First-principles data

Crystal & Symmetry & Theory & Remark & Mixing energy relative to CaZn2GaAl and CaCd2GaAl in the Imm2 structure [meV/atom] \\
\hline
Ca2ZnCd3Ga2Al2 & C2 & DFT (LDA) & doubtful: it includes the strain energy of another functional's geometry & 6.956 \\